Relaxed structures from a DFT study of Cr on Ga's site in InGaAs2 (P-4m2)

They can include metastable forms and reference structures, such as a clean host or a free molecule. Learned potentials proposed many of the starting structures, and made any amorphous part.

A periodic cell (As108CrGa53In54, charge -1, net moment 4 μB), relaxed in HSE06:
216
Lattice="12.459 -12.459 0 12.459 12.459 0 0 0 17.7673" pbc="T T T"
In 8.3 0 -0.001
In 12.465 0 -0.001
In 8.285 -8.268 0.055
In 12.48 -8.268 0.055
In 8.287 -4.186 0.057
In 12.478 -4.186 0.057
As 12.459 -10.395 1.597
As 16.686 -6.226 1.583
As 4.15 -2.072 1.593
As 8.307 -2.06 1.599
As 12.458 -2.06 1.599
As 16.615 -2.072 1.593
As 20.765 -2.079 1.59
As 4.156 2.078 1.593
As 8.306 2.083 1.59
As 12.459 2.083 1.59
As 16.609 2.078 1.593
As 20.765 2.064 1.597
As 8.325 6.232 1.587
As 12.44 6.232 1.587
As 16.538 6.233 1.583
As 12.459 10.38 1.59
As 8.205 -6.229 1.669
As 12.56 -6.229 1.669
Ga 14.628 -6.232 2.942
Ga 18.596 6.227 2.942
Cr 10.383 -6.236 2.955
Ga 6.229 -2.08 2.961
Ga 14.535 -2.08 2.961
Ga 18.691 -2.081 2.961
Ga 10.382 -1.993 2.984
Ga 22.841 1.984 2.978
Ga 2.076 2.074 2.961
Ga 6.232 2.076 2.961
Ga 10.382 2.112 2.96
Ga 14.533 2.076 2.961
Ga 18.688 2.074 2.961
Ga 6.269 6.227 2.964
Ga 10.382 6.227 2.962
Ga 14.496 6.227 2.964
Ga 10.382 10.343 2.959
Ga 14.533 10.378 2.961
As 10.382 -8.404 4.249
As 14.552 -8.306 4.325
As 6.215 -4.155 4.325
As 14.55 -4.155 4.325
As 18.694 -4.155 4.333
As 10.382 -4.061 4.258
As 22.841 -0.073 4.339
As 2.078 -0.004 4.33
As 6.228 0.001 4.33
As 14.537 0.001 4.33
As 18.687 -0.004 4.33
As 10.382 0.069 4.339
As 6.235 4.151 4.333
As 10.382 4.169 4.337
As 14.53 4.151 4.333
As 18.672 4.153 4.325
As 10.382 8.287 4.336
As 14.53 8.304 4.333
In 8.341 -8.321 5.864
In 12.424 -8.321 5.864
In 4.154 -4.144 5.925
In 8.341 -4.13 5.867
In 12.424 -4.13 5.867
In 16.611 -4.144 5.925
In 20.764 -4.149 5.929
In 0.002 0 5.927
In 4.153 0.002 5.926
In 8.304 0.004 5.927
In 12.461 0.004 5.927
In 16.612 0.002 5.926
In 20.763 0 5.927
In 4.153 4.149 5.925
In 16.612 4.149 5.925
In 8.305 4.153 5.929
In 12.46 4.153 5.929
In 12.46 8.31 5.929
As 12.462 -10.372 7.508
As 8.318 -6.227 7.461
As 12.447 -6.227 7.461
As 16.61 -6.227 7.514
As 4.151 -2.072 7.526
As 8.302 -2.08 7.511
As 12.463 -2.08 7.511
As 16.614 -2.072 7.526
As 20.764 -2.075 7.526
As 4.155 2.076 7.525
As 8.305 2.079 7.526
As 12.46 2.079 7.526
As 16.61 2.076 7.525
As 20.762 2.086 7.508
As 8.304 6.232 7.522
As 12.461 6.232 7.522
As 16.614 6.232 7.514
As 12.46 10.384 7.526
Ga 10.382 -6.232 8.846
Ga 10.382 -10.38 8.872
Ga 14.529 -10.383 8.882
Ga 6.253 -6.232 8.853
Ga 14.512 -6.232 8.853
Ga 18.682 -6.231 8.884
Ga 2.077 -2.076 8.892
Ga 6.236 -2.079 8.884
Ga 10.383 -2.083 8.873
Ga 14.529 -2.079 8.884
Ga 18.688 -2.076 8.892
Ga 6.23 2.072 8.892
Ga 10.382 2.07 8.889
Ga 14.535 2.072 8.892
Ga 18.695 2.076 8.882
Ga 10.382 6.227 8.885
Ga 14.541 6.227 8.884
Ga 10.382 10.384 8.889
As 10.382 -8.299 10.238
As 14.524 -8.3 10.242
As 6.241 -4.162 10.242
As 10.382 -4.163 10.238
As 14.524 -4.162 10.242
As 18.7 4.159 10.242
As 18.685 -4.156 10.255
As 2.072 0.003 10.257
As 6.233 -0.005 10.258
As 10.382 -0.009 10.251
As 14.532 -0.005 10.258
As 18.693 0.003 10.257
As 22.841 0.007 10.25
As 6.226 4.153 10.254
As 10.382 4.151 10.253
As 14.539 4.153 10.254
As 10.382 8.305 10.253
As 14.539 8.303 10.255
In 8.314 -8.296 11.845
In 12.451 -8.296 11.845
In 16.6 -8.299 11.838
In 4.165 -4.156 11.839
In 8.314 -4.159 11.844
In 12.451 -4.159 11.845
In 16.6 -4.156 11.838
In 20.763 -4.149 11.845
In 4.153 0.002 11.845
In 16.612 0.002 11.845
In 8.305 4.154 11.845
In 12.46 4.154 11.845
In 16.624 4.16 11.838
In 12.46 8.31 11.845
In 12.454 -12.444 11.851
In 8.311 -0.01 11.851
In 12.454 -0.01 11.851
In 20.77 0.015 11.851
As 12.452 -10.368 13.449
As 16.605 -6.227 13.439
As 4.157 -2.078 13.433
As 8.314 -2.086 13.448
As 12.451 -2.086 13.448
As 16.608 -2.078 13.433
As 20.766 -2.069 13.436
As 4.15 2.082 13.432
As 8.307 2.075 13.436
As 12.458 2.075 13.436
As 16.615 2.082 13.432
As 20.772 2.091 13.449
As 8.306 6.232 13.437
As 12.459 6.232 13.437
As 16.619 6.232 13.439
As 12.458 10.39 13.436
As 8.314 -6.227 13.452
As 12.451 -6.227 13.452
Ga 10.382 -10.359 14.837
Ga 14.536 -10.378 14.806
Ga 6.233 -6.232 14.817
Ga 10.382 -6.232 14.843
Ga 14.532 -6.232 14.817
Ga 2.078 -2.078 14.798
Ga 6.231 -2.085 14.807
Ga 10.382 -2.103 14.837
Ga 14.534 -2.084 14.807
Ga 18.687 -2.078 14.798
Ga 22.841 -2.072 14.805
Ga 6.228 2.074 14.798
Ga 10.382 2.068 14.805
Ga 14.537 2.074 14.798
Ga 18.688 2.081 14.806
Ga 6.226 6.227 14.8
Ga 10.382 6.227 14.804
Ga 14.539 6.227 14.8
As 10.382 -8.294 16.23
As 14.53 -8.311 16.179
As 6.236 -4.151 16.181
As 10.382 -4.167 16.23
As 14.529 -4.151 16.181
As 18.69 -4.153 16.164
As 2.079 -0.003 16.165
As 6.228 0 16.165
As 10.382 -0.004 16.177
As 14.537 0 16.165
As 18.686 -0.003 16.165
As 22.841 0.002 16.177
As 10.383 4.149 16.169
As 18.694 4.148 16.179
As 6.23 4.15 16.165
As 14.535 4.15 16.165
As 10.383 8.307 16.169
As 14.534 8.306 16.164
In 4.15 -4.147 17.762
In 16.615 -4.147 17.762
In 20.763 -4.15 17.761
In 0.007 0.004 17.765
In 4.153 0.003 17.764
In 16.612 0.003 17.764
In 20.758 0.004 17.765
In 4.156 4.153 17.762
In 8.304 4.154 17.761
In 12.461 4.154 17.761
In 16.61 4.153 17.762
In 12.461 8.309 17.761

A periodic cell (As108CrGa53In54, net moment 3 μB), relaxed in HSE06:
216
Lattice="12.459 -12.459 0 12.459 12.459 0 0 0 17.7673" pbc="T T T"
In 8.311 -8.302 0.001
In 12.472 -8.31 0.04
In 16.599 -8.31 0.04
In 0.009 0.007 0.035
In 4.145 0.007 0.035
In 8.301 0.001 0.001
In 20.77 0.001 0.001
In 8.301 4.157 0.001
As 12.484 -10.384 1.647
As 8.306 -6.225 1.593
As 12.46 -6.203 1.596
As 16.611 -6.203 1.596
As 4.153 -2.101 1.592
As 8.306 -2.076 1.593
As 12.458 -2.066 1.591
As 16.613 -2.066 1.591
As 20.765 -2.076 1.593
As 4.128 2.075 1.647
As 8.305 2.079 1.594
As 12.457 2.078 1.593
As 16.614 2.078 1.593
As 20.766 2.079 1.595
As 8.306 6.234 1.593
As 12.458 6.222 1.59
As 16.613 6.222 1.59
As 12.459 10.358 1.592
Ga 10.383 -6.225 2.959
Ga 18.688 -6.224 2.959
Ga 14.535 -6.119 2.966
Ga 6.229 -2.088 2.958
Ga 10.383 -2.077 2.959
Ga 18.688 -2.077 2.959
Ga 14.535 -2.038 2.957
Ga 6.234 2.074 2.971
Ga 10.382 2.074 2.965
Ga 14.535 2.074 2.961
Ga 18.689 2.074 2.965
Ga 22.837 2.074 2.971
Ga 10.383 6.224 2.959
Ga 14.535 6.186 2.954
Ga 18.688 6.224 2.959
Ga 14.536 10.262 2.955
Ga 10.383 10.371 2.958
Cr 2.076 2.072 3.09
As 2.077 -0.118 4.244
As 10.384 -8.301 4.328
As 14.535 -8.195 4.257
As 6.231 -4.16 4.33
As 10.381 -4.15 4.33
As 14.535 -4.079 4.342
As 18.69 -4.15 4.33
As 6.229 -0.01 4.327
As 10.38 -0.002 4.33
As 14.535 0.017 4.335
As 18.691 -0.002 4.33
As 22.842 -0.01 4.327
As 14.535 4.133 4.334
As 6.228 4.158 4.328
As 10.38 4.151 4.33
As 18.691 4.151 4.33
As 14.535 8.229 4.34
As 10.381 8.299 4.33
In 8.31 -8.301 5.924
In 12.483 -8.281 5.897
In 16.588 -8.281 5.897
In 8.306 -4.151 5.925
In 12.455 -4.14 5.927
In 16.616 -4.14 5.927
In 0.025 -0.014 5.891
In 4.128 -0.014 5.891
In 8.302 -0.001 5.925
In 12.455 0.005 5.926
In 16.615 0.005 5.926
In 20.768 -0.001 5.925
In 8.302 4.158 5.924
In 12.456 4.153 5.925
In 16.615 4.153 5.925
In 8.306 8.308 5.925
In 12.455 8.297 5.925
In 16.616 8.297 5.925
As 12.474 -10.379 7.477
As 8.307 -6.226 7.521
As 12.461 -6.221 7.515
As 16.61 -6.221 7.515
As 4.149 -2.078 7.51
As 8.305 -2.075 7.52
As 12.456 -2.068 7.525
As 16.615 -2.068 7.525
As 20.766 -2.075 7.52
As 4.138 2.079 7.477
As 8.301 2.079 7.514
As 12.455 2.079 7.522
As 16.615 2.079 7.522
As 20.769 2.079 7.514
As 8.304 6.233 7.521
As 12.456 6.226 7.524
As 16.615 6.226 7.524
As 12.463 10.381 7.51
Ga 10.399 -10.384 8.862
Ga 6.232 -6.233 8.889
Ga 10.386 -6.23 8.884
Ga 14.535 -6.229 8.883
Ga 6.226 -2.077 8.881
Ga 10.38 -2.077 8.89
Ga 14.535 -2.077 8.888
Ga 18.691 -2.077 8.89
Ga 2.076 2.074 8.864
Ga 6.213 2.075 8.862
Ga 10.376 2.075 8.885
Ga 14.535 2.074 8.885
Ga 18.694 2.075 8.885
Ga 6.226 6.229 8.884
Ga 10.38 6.226 8.889
Ga 14.535 6.226 8.887
Ga 10.386 10.382 8.881
Ga 14.535 10.378 8.882
As 10.393 -8.313 10.242
As 14.535 -8.311 10.242
As 2.076 0.002 10.243
As 6.219 0.004 10.242
As 22.852 0.004 10.242
As 6.219 4.146 10.242
As 6.227 -4.153 10.253
As 10.382 -4.155 10.255
As 14.535 -4.154 10.254
As 18.689 -4.155 10.255
As 10.376 0.001 10.255
As 14.535 0 10.254
As 18.695 0.001 10.255
As 10.376 4.149 10.256
As 18.695 4.149 10.256
As 14.535 4.15 10.254
As 10.384 8.306 10.253
As 14.535 8.304 10.253
In 8.318 -8.31 11.842
In 12.464 -8.308 11.844
In 16.607 -8.308 11.844
In 8.305 -4.151 11.849
In 12.459 -4.152 11.849
In 16.612 -4.152 11.848
In 4.152 -4.149 11.849
In 0.005 0.005 11.844
In 4.148 0.005 11.844
In 8.294 0.007 11.842
In 12.456 0.004 11.845
In 16.615 0.004 11.845
In 20.777 0.007 11.842
In 8.294 4.149 11.842
In 12.456 4.154 11.845
In 16.615 4.154 11.845
In 8.307 8.308 11.849
In 12.46 8.31 11.849
As 12.465 -10.38 13.444
As 8.316 -6.234 13.439
As 12.464 -6.231 13.441
As 16.607 -6.231 13.441
As 4.149 -2.07 13.441
As 8.297 -2.07 13.438
As 12.457 -2.073 13.439
As 16.614 -2.073 13.439
As 20.773 -2.07 13.438
As 4.147 2.079 13.444
As 8.293 2.078 13.444
As 12.456 2.079 13.44
As 16.615 2.079 13.44
As 20.777 2.078 13.444
As 8.296 6.225 13.439
As 12.457 6.23 13.438
As 16.614 6.23 13.438
As 12.463 10.388 13.441
Ga 10.393 -10.385 14.818
Ga 6.236 -6.236 14.8
Ga 10.392 -6.236 14.811
Ga 14.535 -6.236 14.815
Ga 18.679 -6.236 14.812
Ga 2.076 -2.074 14.815
Ga 6.223 -2.075 14.81
Ga 10.377 -2.075 14.8
Ga 14.535 -2.077 14.804
Ga 18.694 -2.075 14.8
Ga 2.076 2.073 14.821
Ga 6.219 2.074 14.818
Ga 10.375 2.074 14.803
Ga 14.535 2.074 14.805
Ga 18.695 2.074 14.803
Ga 10.376 6.223 14.8
Ga 14.535 6.225 14.803
Ga 10.389 10.384 14.81
As 10.399 -8.309 16.192
As 14.536 -8.309 16.192
As 6.234 -4.159 16.165
As 10.379 -4.151 16.167
As 14.535 -4.151 16.172
As 18.692 -4.151 16.167
As 2.077 -0.001 16.192
As 6.215 -0.001 16.188
As 10.376 0 16.171
As 14.535 0 16.173
As 18.695 0 16.171
As 22.856 -0.001 16.188
As 6.213 4.149 16.192
As 10.376 4.149 16.171
As 14.535 4.15 16.172
As 18.695 4.149 16.171
As 10.378 8.3 16.165
As 14.535 8.3 16.171
In 8.306 -4.151 17.764
In 12.454 -4.14 17.759
In 16.617 -4.14 17.759
In 12.454 0.005 17.762
In 16.616 0.005 17.762
In 12.454 4.151 17.762
In 16.616 4.15 17.762
In 8.306 8.308 17.764
In 12.453 8.295 17.756
In 16.618 8.295 17.756

A periodic cell (As108CrGa53In54, net moment 3 μB), relaxed in HSE06:
216
Lattice="12.459 -12.459 0 12.459 12.459 0 0 0 17.7673" pbc="T T T"
In 8.315 -8.298 0.034
In 12.45 -8.298 0.034
In 16.607 -8.305 0
In 8.319 -4.156 0.039
In 12.446 -4.157 0.039
In 4.158 -4.149 0
In 16.607 -4.149 0
In 16.617 4.154 0
As 12.459 -10.406 1.591
As 8.331 -6.231 1.646
As 12.434 -6.231 1.646
As 16.611 -6.227 1.594
As 4.153 -2.072 1.593
As 16.612 -2.072 1.593
As 20.764 -2.083 1.59
As 8.307 -2.05 1.596
As 12.458 -2.05 1.596
As 4.153 2.077 1.592
As 8.305 2.087 1.591
As 12.46 2.087 1.591
As 16.611 2.077 1.592
As 20.765 2.053 1.591
As 8.304 6.232 1.592
As 12.461 6.232 1.592
As 16.613 6.232 1.594
As 12.46 10.376 1.59
Ga 14.54 -6.232 2.97
Ga 6.23 -2.071 2.959
Ga 14.535 -2.071 2.959
Ga 18.689 -2.082 2.958
Ga 10.382 -1.966 2.965
Ga 22.841 1.957 2.954
Ga 2.076 2.065 2.957
Ga 6.23 2.077 2.959
Ga 10.382 2.115 2.956
Ga 14.535 2.077 2.959
Ga 18.689 2.065 2.957
Ga 6.229 6.227 2.965
Ga 10.382 6.227 2.96
Ga 14.536 6.227 2.965
Ga 18.684 6.227 2.97
Ga 10.382 10.339 2.954
Ga 14.535 10.377 2.958
Cr 10.382 -6.234 3.089
As 10.382 -8.423 4.243
As 14.534 -8.315 4.326
As 18.685 -4.155 4.329
As 6.231 -4.148 4.327
As 14.533 -4.148 4.327
As 10.382 -4.043 4.257
As 22.841 -0.076 4.34
As 2.078 -0.007 4.329
As 6.228 0.003 4.33
As 14.537 0.003 4.33
As 18.687 -0.007 4.329
As 10.382 0.074 4.342
As 18.689 4.144 4.326
As 6.226 4.152 4.33
As 10.382 4.17 4.334
As 14.538 4.152 4.33
As 10.382 8.286 4.334
As 14.538 8.304 4.329
In 8.331 -8.319 5.891
In 12.434 -8.319 5.891
In 16.608 -8.307 5.924
In 20.761 -4.153 5.925
In 4.157 -4.147 5.924
In 8.33 -4.128 5.896
In 12.435 -4.128 5.896
In 16.608 -4.147 5.924
In 4.153 0.002 5.924
In 8.302 0.013 5.926
In 12.463 0.013 5.926
In 16.612 0.002 5.924
In 20.761 -0.008 5.924
In 8.302 4.158 5.925
In 12.462 4.158 5.925
In 16.616 4.152 5.924
In 12.462 8.306 5.925
In 12.463 12.451 5.924
As 12.455 -10.383 7.51
As 8.321 -6.226 7.476
As 12.444 -6.226 7.476
As 16.607 -6.227 7.513
As 4.154 -2.073 7.52
As 8.308 -2.068 7.515
As 12.457 -2.068 7.515
As 16.61 -2.073 7.52
As 20.762 -2.079 7.524
As 4.152 2.078 7.52
As 8.303 2.085 7.524
As 12.462 2.085 7.524
As 16.613 2.078 7.52
As 20.769 2.076 7.51
As 8.302 6.232 7.521
As 12.462 6.232 7.521
As 16.616 6.232 7.513
As 12.462 10.38 7.524
Ga 14.532 -10.382 8.881
Ga 6.246 -6.231 8.861
Ga 10.382 -6.232 8.864
Ga 14.519 -6.231 8.861
Ga 18.682 -6.231 8.885
Ga 2.079 -2.08 8.888
Ga 6.233 -2.077 8.884
Ga 10.382 -2.075 8.882
Ga 14.532 -2.077 8.884
Ga 18.685 -2.08 8.888
Ga 6.227 2.077 8.889
Ga 10.382 2.076 8.887
Ga 14.538 2.077 8.889
Ga 18.692 2.077 8.881
Ga 22.841 2.073 8.881
Ga 10.382 6.228 8.885
Ga 14.541 6.228 8.885
Ga 10.382 10.379 8.887
As 10.382 -8.304 10.242
As 14.525 -8.301 10.242
As 6.239 -4.159 10.242
As 10.382 -4.158 10.242
As 14.525 -4.159 10.242
As 18.698 4.157 10.242
As 18.682 -4.156 10.255
As 2.074 0 10.253
As 6.229 -0.001 10.254
As 10.382 0 10.253
As 14.536 -0.001 10.254
As 18.69 0 10.253
As 22.841 -0.001 10.252
As 6.223 4.154 10.255
As 10.382 4.154 10.253
As 14.542 4.154 10.255
As 10.382 8.303 10.253
As 14.542 8.303 10.255
In 12.458 -12.455 11.848
In 8.311 -8.3 11.844
In 12.454 -8.3 11.844
In 16.6 -8.299 11.841
In 4.165 -4.156 11.841
In 8.311 -4.154 11.843
In 12.454 -4.154 11.843
In 16.6 -4.156 11.841
In 20.762 -4.152 11.844
In 4.152 0.002 11.848
In 8.306 0.002 11.848
In 12.458 0.002 11.848
In 16.613 0.002 11.848
In 20.766 0.004 11.848
In 8.303 4.157 11.844
In 12.461 4.157 11.844
In 16.624 4.16 11.841
In 12.461 8.307 11.844
As 12.455 -10.376 13.44
As 8.311 -6.227 13.444
As 12.453 -6.227 13.444
As 16.6 -6.227 13.443
As 4.162 -2.081 13.438
As 8.31 -2.078 13.44
As 12.454 -2.078 13.44
As 16.602 -2.081 13.438
As 20.763 -2.076 13.438
As 4.145 2.083 13.437
As 8.304 2.081 13.438
As 12.461 2.081 13.438
As 16.62 2.083 13.437
As 20.769 2.083 13.441
As 8.303 6.232 13.44
As 12.462 6.232 13.44
As 16.624 6.232 13.443
As 12.461 10.383 13.438
Ga 10.382 -10.38 14.814
Ga 14.529 -10.381 14.809
Ga 6.24 -6.232 14.817
Ga 10.382 -6.233 14.82
Ga 14.525 -6.232 14.817
Ga 18.682 -6.232 14.802
Ga 2.083 -2.083 14.8
Ga 6.238 -2.082 14.811
Ga 10.382 -2.082 14.814
Ga 14.526 -2.082 14.811
Ga 18.682 -2.083 14.8
Ga 6.224 2.079 14.8
Ga 10.382 2.076 14.804
Ga 14.541 2.079 14.8
Ga 18.695 2.078 14.809
Ga 10.382 6.227 14.804
Ga 14.542 6.227 14.802
Ga 10.382 10.378 14.803
As 10.382 -8.307 16.191
As 14.521 -8.307 16.187
As 6.246 -4.156 16.191
As 10.382 -4.156 16.191
As 14.519 -4.156 16.191
As 18.682 -4.156 16.171
As 2.081 -0.006 16.165
As 6.226 0.003 16.166
As 10.382 0.002 16.171
As 14.538 0.003 16.166
As 18.684 -0.006 16.165
As 22.841 -0.005 16.17
As 6.223 4.154 16.171
As 10.382 4.153 16.172
As 14.541 4.154 16.171
As 18.702 4.152 16.187
As 10.382 8.303 16.172
As 14.542 8.303 16.171
In 20.76 -4.155 17.761
In 4.153 0.002 17.763
In 8.301 0.013 17.758
In 12.464 0.013 17.758
In 16.612 0.002 17.763
In 20.759 -0.011 17.756
In 8.301 4.158 17.762
In 12.463 4.158 17.762
In 12.463 8.304 17.761
In 12.465 12.448 17.756
